When wolframite-type TaScO4 (temperature: 300) is calculated with GGA-PBEsol, the κ_lat,c (300 K, BTE, PBEsol) is 10.72 W/m-K.

We ran GGA-PBEsol on Li4ZnWN4 (space group Pmmn) (temperature: 300) and found that its κ_lat,c (300 K, BTE, PBEsol) is 6.90 W/m-K.